Calculated properties

| Compound | Space group | System | Method | Calculated energy band gap [eV] |
|---|---|---|---|---|
| Al2B4N3P3 | C222 | - | mBJ | 1.15 |
| C3In2N6 | C2/m | uniaxially strained by +1.5% along [100] | GGA-PBEsol | 0.94 |